We ran CCSD(T) with measured sublimation enthalpies and rev-vdW-DF2's formation energy of the solid on the reaction NiCp(NO)(g) + 2 Al(CH3)3(g) → NiAl(s) + Al(CH3)2Cp(g) + HCN(g) + CO(g) + 3/2 H2(g) + 2 CH4(g) and found that its ΔH(298 K) of reaction is -2.25 eV.
We ran CCSD(T) with measured sublimation enthalpies on the reaction 3 MoO2Br2(g) + 4 SiH4(g) → Mo(s) + 2 MoOBr3(g) + 4 SiO(g) + 8 H2(g) and found that its ΔH(298 K) of reaction is 4.23 eV.
When the PtF6/N2H4 process for Pt, PtF6(g) + 3 N2H4(g) → Pt(s) + 3 NHNH(g) + 6 HF(g) is calculated with CCSD(T) with measured sublimation enthalpies, the ΔH(298 K) of reaction is -8.35 eV.
When TiSi2 deposition via TiF4(g) + 6 SiH3Cl(g) → TiSi2(s) + SiF4(g) + 3 SiCl2(g) + 9 H2(g) is calculated with CCSD(T) with measured sublimation enthalpies and rev-vdW-DF2's formation energy of the solid, the ΔH(298 K) of reaction is 1.72 eV.
We ran ωB97M-V with measured sublimation enthalpies on the reaction Cu(P(CH3)3)Cp(g) + 1/2 HCHO(g) → Cu(s) + CpH(g) + P(CH3)3(g) + 1/2 CO(g) (remark: this method missed its lab check) and found that its ΔH(298 K) of reaction is -0.23 eV.
We ran ωB97M(2) with measured sublimation enthalpies and rev-vdW-DF2's formation energy of the solid on the reaction Mo((CH3)3CN)2(N(CH3)2)2(g) + 2 SiH4(g) → MoSi2(s) + 2 CH3C(CH2)CH3(g) + 4 HCN(g) + 9 H2(g) (remark: the same calculation in ωB97M-V missed its lab check) and found that its ΔH(298 K) of reaction is 4.71 eV.
When Ni(CH2CHCH2)2(g) + 2 SiH3CH3(g) -> NiSi2(s) + 3 C2H4(g) + C2H2(g) + 4 H2(g) is calculated with CCSD(T) with measured sublimation enthalpies and rev-vdW-DF2's formation energy of the solid, the ΔH(298 K) of reaction is 1.77 eV.
When the reaction 5 Ni(tmeda)Cl2(g) + 13/2 [Al(N(CH3)2)3]2(g) → Ni5Al3(s) + 10 Al(N(CH3)2)2Cl(g) + 5 tmeda(g) + 19 CH3NCH2(g) + 19/2 H2(g) (tmeda: tetramethylethylenediamine) is calculated with ωB97M(2) with measured sublimation enthalpies and rev-vdW-DF2's formation energy of the solid (remark: the same calculation in ωB97M-V missed its lab check), the ΔH(298 K) of reaction is 30.95 eV.
We ran ωB97M-V with measured sublimation enthalpies on solid tungsten formation via WCl5(g) + 5/2 SiH4(g) → W(s) + 5/2 SiCl2(g) + 5 H2(g) (remark: this method missed its lab check) and found that its ΔH(298 K) of reaction is -0.64 eV.
When the reaction Ru(hfac)2(CO)2(g) + 17 H2(g) → Ru(s) + 6 CO(g) + 6 CH4(g) + 12 HF(g) (hfac: hexafluoroacetylacetonate) is calculated with ωB97M-V with measured sublimation enthalpies (remark: this method missed its lab check), the ΔH(298 K) of reaction is -8.56 eV.
We ran ωB97M(2) with measured sublimation enthalpies on the reaction Rh(EtCp)(chd)(g) + 69/4 O2(g) → Rh(s) + 13 CO2(g) + 17/2 H2O(g) (chd: 1,3-cyclohexadiene) (remark: the same calculation in ωB97M-V missed its lab check) and found that its ΔH(298 K) of reaction is -74.55 eV.
We ran CCSD(T) with measured sublimation enthalpies and rev-vdW-DF2's formation energy of the solid on the reaction PtF6(g) + 5/6 Si3H8(g) → PtSi(s) + 3/2 SiF4(g) + 10/3 H2(g) and found that its ΔH(298 K) of reaction is -21.57 eV.
We ran ωB97M(2) with measured sublimation enthalpies and rev-vdW-DF2's formation energy of the solid on the reaction 2 Ni(iPr-amd)2(g) + 3/2 SiH3Cl(g) → Ni2Si(s) + 4 CH3CH(CH3)NC(CH3)NC(CH3)CH3(g) + 1/2 SiHCl3(g) + 4 H2(g) (iPr-amd: N,N'-diisopropylacetamidinate) (remark: the same calculation in ωB97M-V missed its lab check) and found that its ΔH(298 K) of reaction is -0.09 eV.
When the reaction NiCp(NO)(g) + 23/4 O2(g) → Ni(s) + 5 CO2(g) + 1/2 N2(g) + 5/2 H2O(g) is calculated with CCSD(T) with measured sublimation enthalpies, the ΔH(298 K) of reaction is -28.03 eV.
We ran ωB97M-V with measured sublimation enthalpies and rev-vdW-DF2's formation energy of the solid on the reaction CoH(PF3)4(g) + 2 SiCl4(g) + 7/2 H2(g) → CoSi2(s) + 4 PF3(g) + 8 HCl(g) (remark: this method missed its lab check) and found that its ΔH(298 K) of reaction is 5.50 eV.
When the reaction Ir(hfac)(CO)2(g) + 5/2 O2(g) → Ir(s) + 5/2 CF2O(g) + 2 CO2(g) + 5/2 CO(g) + HF(g) (hfac: hexafluoroacetylacetonate) is calculated with CCSD(T) with measured sublimation enthalpies, the ΔH(298 K) of reaction is -9.85 eV.
When the reaction 5 MoOCl4(g) + 4 Si2Cl6(g) + 17 H2(g) → Mo5Si3(s) + 5 SiCl4(g) + 24 HCl(g) + 5 H2O(g) is calculated with ωB97M-V with measured sublimation enthalpies and rev-vdW-DF2's formation energy of the solid (remark: this method missed its lab check), the ΔH(298 K) of reaction is -7.23 eV.
We ran ωB97M(2) with measured sublimation enthalpies and rev-vdW-DF2's formation energy of the solid on the reaction 5 TaF5(g) + 10.16 SiHCl3(g) + 11.97 H2(g) → Ta5Si3(s) + 60/17 SiF4(g) + 3.627 SiHF3(g) + 518/17 HCl(g) (remark: the same calculation in ωB97M-V missed its lab check) and found that its ΔH(298 K) of reaction is 11.68 eV.
When the reaction Ni(tmeda)Cl2(g) + 6 [AlH(CH3)2]2(g) → NiAl3(s) + 7 Al(CH3)3(g) + 2 Al(CH3)2Cl(g) + CH3N(CH3)CH2CH2NCH2(g) + 13/2 H2(g) (tmeda: tetramethylethylenediamine) is calculated with CCSD(T) with measured sublimation enthalpies and rev-vdW-DF2's formation energy of the solid, the ΔH(298 K) of reaction is 2.03 eV.
We ran ωB97M-V with measured sublimation enthalpies and rev-vdW-DF2's formation energy of the solid on the reaction TaH3Cp2(g) + 4 SiHCl3(g) + 13/6 H2(g) → TaSi2(s) + 10/3 CH3CCH(g) + 2 SiCl2(g) + 8 HCl(g) (remark: this method missed its lab check) and found that its ΔH(298 K) of reaction is 12.57 eV.
We ran CCSD(T) with measured sublimation enthalpies and rev-vdW-DF2's formation energy of the solid on the reaction 2 Ru(Me-amd)2(CO)2(g) + 3 SiH3CH3(g) → Ru2Si3(s) + 4 CH3NCCH2(g) + 3/2 C2H2(g) + 4 HCN(g) + 4 CO(g) + 27/2 H2(g) (Me-amd: N,N'-dimethylacetamidinate) and found that its ΔH(298 K) of reaction is 15.65 eV.
When the reaction 2 [AlH(CH3)2]2(g) + 1/4 [CuCl]4(g) → CuAl(s) + 2 Al(CH3)3(g) + Al(CH3)2Cl(g) + 2 H2(g) is calculated with ωB97M-V with measured sublimation enthalpies and rev-vdW-DF2's formation energy of the solid (remark: this method missed its lab check), the ΔH(298 K) of reaction is -0.38 eV.
We ran ωB97M(2) with measured sublimation enthalpies and rev-vdW-DF2's formation energy of the solid on the reaction consuming 5 Ti(CH3)Cl3(g) and 18 SiH4(g) and releasing 15 SiH3Cl(g), 11 H2(g) and 5 CH4(g) per Ti5Si3(s) formed (remark: the same calculation in ωB97M-V missed its lab check) and found that its ΔH(298 K) of reaction is -5.95 eV.
When the reaction TiCl4(g) + 3 SiH3CH3(g) → TiSi(s) + 2 SiCl2(g) + 3 H2(g) + 3 CH4(g) is calculated with CCSD(T) with measured sublimation enthalpies and rev-vdW-DF2's formation energy of the solid, the ΔH(298 K) of reaction is 1.75 eV.